{"formula": "monoclinic Nb3 Ni5 Sb5", "sg": "C2", "case": "Mo atom occupying a Nb lattice site (site 1 of 2), 1 in 6", "xc": "PBEsol", "remark": "doubtful: it relaxed to a cell whose proportions differ from the given one's by over 8%", "substitutional energy [eV]": 1.48}
{"formula": "hexagonal B1 O3 Sb1 Sr3", "sg": "P63/mmc", "case": "Sn atom occupying a Sb lattice site, 1 in 6", "xc": "BEEF-vdW", "remark": "doubtful: it includes the strain energy of another functional's geometry", "substitutional energy [eV]": 2.01}
{"formula": "trigonal As1 S2 Sc3", "sg": "P-3m1", "case": "Sb atom occupying an As lattice site, 1 in 4", "xc": "PBEsol+SOC", "substitutional energy [eV]": 1.37}
{"formula": "KNaCuAs", "sg": "P21/m", "case": "Zn substituting for Cu, 1 in 8", "xc": "HSE06", "remark": "doubtful: it includes the strain energy of another functional's geometry", "substitutional energy [eV]": 0.86}